Simulation summary

Crystal & Symmetry & System & Method & Remark & Result \\
\hline
amorphous SiO2 with 4.1 OH per nm² & - & C atom (in a molecule with no bond to the surface; bonded to O and Ru; one of 2 alike) of intact adsorbed RuCpEt(CO)2, coverage 0.69 per nm² & PBEsol ΔSCF on r2SCAN+rVV10 geometries & not checked against measurements; one small patch, and a learned potential made the glass; the surface is metastable, as it has a lower form & core-level C 1s binding-energy shift (relative to C bonded to O and Ru in gaseous RuCpEt(CO)2) -0.54 eV \\
wurtzite GaN co-doped with Mg (4.17% of cation sites) and Hf (4.17% of cation sites) & - & fully relaxed Ga$_{44}$Mg$_2$Hf$_2$N$_{48}$ supercell, one special quasi-random structure & r2SCAN+rVV10 & - & average QTAIM atomic charge of Ga 1.66 e; average QTAIM atomic charge of Mg 1.70 e; average QTAIM atomic charge of Hf 2.34 e; average QTAIM atomic charge of N -1.69 e \\
amorphous mixed oxide of indium, gallium and zinc in the atomic proportions 4:2:3 & - & Ga atom (bonded to 4 O; 3.17 Å from the defect) at an O vacancy (charge +2; the missing O was bonded to 1 In, 2 Ga and 1 Zn; nearest metals In at 2.2 Å, Ga at 2.2 Å, Ga at 2.4 Å, Zn at 3.1 Å and Ga at 3.2 Å) & HSE06 on r2SCAN geometries & such values missed their lab check; a learned potential made the glass; the structure isn't a minimum in HSE06 & C_Q (e²qQ/h) of ⁷¹Ga 30.2 MHz \\
F-substituted RuAl(100) (Al-terminated, one Al → F, site depth 5.8 Å) & - & - & r2SCAN+rVV10 on rescaled rev-vdW-DF2 geometries & the same calculation in rev-vdW-DF2 missed its lab check on pure metals & substitution energy ΔE$_{sub}$ (F source: HF gas minus 0.5 H$_2$, Al sink: solid Al) 6.00 eV \\
solid Hf(C5H5)(NMe2)2Cl & - & molecular crystal, space group P21/c, 4 formula units per primitive cell, hypothetical packing copied from the Ti analogue & rev-vdW-DF2 & - & D$_{calc}$ 2.028 g cm⁻³; unique-axis lattice constant 11.127 Å \\
rutile GeO$_2$ & P4$_2$/mnm, No. 136 & C at the O position & HSE06 & - & r$_{min}$(C–Ge), charge state q = 0 1.95 Å; distance of the C atom from the lattice site, charge 0 0.04 Å; r$_{min}$(C–Ge), charge state q = -1 1.88 Å; distance of the C atom from the lattice site, charge -1 0.03 Å \\
rutile-structured TiO$_2$ with 2 indium substituted for titanium and 1 missing oxygen atom per 12 formula units & - & minimum-energy configuration among those sampled, fully optimized, Pm symmetry, axes as in undistorted rutile, ordered a ≤ b & PBEsol & the same calculation in PBEsol on the r2SCAN+rVV10 structure missed its lab check; the rutile cell can't hold a distortion that may lower it & clamped-ion permittivity ε$_∞$,a 6.06; electronic dielectric constant ε$_∞$ along b 6.06; electronic (ion-clamped) permittivity along c 6.81 \\
GaN & - & Mn at the Ga position, chemical potentials referenced to the elemental phases & rev-vdW-DF2 with HSE06 band edges & not checked against measurements & defect formation energy E^f for a mid-gap Fermi level 1.69 eV; favoured charge state with the Fermi energy at the middle of the band gap 1 e \\
wurtzite Al0.67Sc0.33N with Y on 8.33% of the cation sites & - & (0001) film at +3% biaxial strain, one quasi-random Al28Sc16Y4N48 cell, uniform polarization reversal through the layered hexagonal structure & r2SCAN & - & c-axis spontaneous polarization, half the polarization change on switching 79.1 μC/cm² \\
gas-phase reaction Cu(acac)(NH3) → Cu(acac) + NH3 & - & acac: acetylacetonato & a collision-limit estimate on ωB97M(2)//PBE0-D3(BJ) & not checked against measurements & log₁₀ of the upper-bound high-pressure-limit rate coefficient in s⁻¹ at 200 °C 3.3; log₁₀ of the upper-bound high-pressure-limit rate coefficient in s⁻¹ at 300 °C 5.6; log₁₀ of the upper-bound high-pressure-limit rate coefficient in s⁻¹ at 400 °C 7.3 \\
amorphous-phase TiO$_2$ & - & reaction Ti-O + NH3 → Ti-NH2 + H-O of one molecule with one Ti-O bond, a single typical 2.02 Å bond between the attacked Ti (bound to 6 O) and the leaving O (bound to 3 Ti, angles to the bond 109° and 129°) & rev-vdW-DF2 on r2SCAN+rVV10 geometries & the same calculation in r2SCAN+rVV10 missed its lab check on reaction energies; a learned potential made the glass; other bonds change too; the search is unsure in glasses with a metal; the attacked bond doesn't fully break & E(product) − E(empty glass) − E(free molecule) 1.51 eV \\
P-doped amorphous SiO2 (PSG) with eight Si atoms for every P atom (simulation cell Si$_{32}$P$_4$O$_{74}$) & - & reaction P-O + H2 → P-H + H-O of one molecule with one P-O bond, a single typical 1.59 Å bond between the attacked P (bound to 4 O) and the leaving O (bound to 2 P, bond angle 133°) & r2SCAN+rVV10 & the glass is a bond-switching model & zero-point correction ΔE$_{ZPE}$ for the intact molecule adjacent to the bond before reaction (vs. isolated molecule and pristine glass) 0.08 eV; ΔE$_{ZPE}$ for the reaction (starting from the free gas and the empty glass) 0.29 eV \\
amorphous mixed oxide of indium, gallium and zinc in the atomic proportions 3:2:1 & - & In atom (neighbours O at 2.05, 2.06, 2.07 and 2.08 Å; nearest metal Ga at 3.31 Å; 4.29 Å from the defect) at an O vacancy (charge +1; the missing O was bonded to 3 In; nearest metals In at 2.1 Å, In at 2.4 Å, In at 3.2 Å, In at 3.3 Å and Ga at 3.5 Å) & r2SCAN & not checked against measurements; a learned potential made the glass; it may ionize in a larger cell; this method's Ga and In couplings were 30 to 70% too small in two measured radicals; the isotropic part lacks core polarization; this form is never the stable one in HSE06 & ¹¹⁵In hyperfine tensor average (A$_{xx}$ + A$_{yy}$ + A$_{zz}$)/3 330 MHz; ¹¹⁵In hyperfine coupling tensor principal component (smallest in magnitude) 328 MHz; intermediate-magnitude principal value of the ¹¹⁵In hyperfine tensor 328 MHz; strongest principal hyperfine coupling to the indium-115 nucleus 335 MHz \\
baddeleyite-type HfO$_2$ & - & H–vacancy defect pair (H$_{i}$–v$_{Hf}$), charge state -3, C1 symmetry & PBEsol at r2SCAN's lattice & - & d(H–O) at the defect 1.014 Å; H···O distance from the defect H atom to the nearest acceptor it points toward 1.703 Å \\
In$_2$O$_3$ with an amorphous structure & - & In atom (bonded to 6 O at 2.12 to 2.44 Å), sample 3, generated by quenching, no defect introduced & r2SCAN with semicore states & such values missed their lab check, which had only other elements; a learned potential made the glass & nuclear quadrupole interaction constant C_Q(¹¹⁵In) 219 MHz \\
rutile SnO$_2$ & - & Al at the Sn position & r2SCAN with HSE06 band edges & a further charge may be stable; this method missed its lab check & most positive stable charge 1 e; minimum stable charge q$_{min}$ -1 e \\
one Fe atom on substrate-free monolayer 1H-WS$_2$ with an isolated O_S point defect in the top S sublayer & - & transition state for permeation through the layer & r2SCAN+rVV10 & - & z coordinate relative to the sheet's mid-plane -0.02 Å; Q$_B$(Fe) 0.55 e; Hirshfeld spin moment of Fe 1.75 Bohr magnetons; M$_{tot}$ 2 Bohr magnetons; closest Fe–O distance 2.12 Å; closest Fe–W distance 2.22 Å \\
reaction Ir(C2H4)2(Cp)* + O* → Ir(C2H4)2* + cyclo[CH(O)CHCHCHCH]* on Ir(211) & - & - & harmonic transition-state theory on RPBE//rev-vdW-DF2 & only an estimate, as no saddle converged & 200 °C forward rate constant per site at unit coverages, log10(k/s⁻¹) 9.3; 300 °C forward rate constant per site at unit coverages, log10(k/s⁻¹) 10.4; 400 °C forward rate constant per site at unit coverages, log10(k/s⁻¹) 11.3; log10 of the reverse rate coefficient in s⁻¹ per surface site at 300 °C, for unit coverages of the reacting species -3.7 \\
TiN & Fm$\bar{3}$m, No. 225 & W at the Ti position, chemical potentials bounded by the elemental phases or spontaneous vacancy formation, competing compounds not considered & RPBE on r2SCAN geometries & not checked against measurements & heat of solution of bulk tungsten at the Ti-rich limit 2.42 eV; heat of solution of bulk tungsten at the N-rich limit 0.65 eV \\
a-InGaZnO$_4$ (cooling rate 3 K/ps) & - & O atom (bonded to 2 In, 1 Ga and 1 Zn; to 1 In, 1 Ga and 1 Zn without the defect; 3.27 Å from the defect) at interstitial H (charge +1; as a hydroxyl; nearest metals Zn at 2.4 Å, In at 2.7 Å, Zn at 2.9 Å, Ga at 3.0 Å and Zn at 3.0 Å) & r2SCAN & such values missed their lab check; a learned potential made the glass; includes a lasting rearrangement of the glass & C_Q (e²qQ/h) of ¹⁷O 3.80 MHz; quadrupolar asymmetry parameter η$_Q$ 0.82 \\
gas-phase ion-pair formation e⁻ + RhCp → Rh⁺ + Cp⁻ + e⁻ & - & - & r2SCAN-D4//ωB97X-D3(BJ) & not checked against measurements; an atom's spin-orbit lowering may be too small & thermochemical reaction threshold ΔE(0 K) 9.13 eV \\
the gas-phase abstraction Ir(MeCp)(cod) + CH3 → Ir(cyclo[CH2CH2CHCHCH2CHCHCH])(MeCp) + CH4 & - & cod: 1,5-cyclooctadiene & ωB97M-V//ωB97X-D3(BJ) & - & κ$_{Eck}$ at 100 °C for the highest-lying TS 6.2; κ$_{Eck}$ at 200 °C for the highest-lying TS 2.9; κ$_{Eck}$ at 300 °C for the highest-lying TS 2.1; κ$_{Eck}$ at 400 °C for the highest-lying TS 1.7 \\
L12 ScGa3 & Pm-3m & - & RPBE & not checked against measurements & ρ₀λ product (constant mean free path approximation) 9.16 ×10⁻¹⁶ Ω m² \\
the gas-phase dissociative electron attachment e⁻ + HCS → CH + S⁻ & - & - & CCSD(T)//ωB97X-D3(BJ) & not checked against measurements & thermochemical reaction threshold ΔE(0 K) 3.90 eV \\